DFT (PBEsol) run on Al3 Ni1 (space group Pnma, orthorhombic), C interstitial adjacent to an Al vacancy, 4c-site Al vacancy (remark: not checked against measurements) finished: formation energy relative to that of C's most stable site (extreme Al-rich limit, where a native defect costs no energy) = 1.67 eV, formation energy relative to that of C's most stable site (extreme Ni-rich limit, where a native defect costs no energy) = 0.65 eV, formation energy relative to that of C's most stable site (chemical potentials midway between their two extremes) = 0.96 eV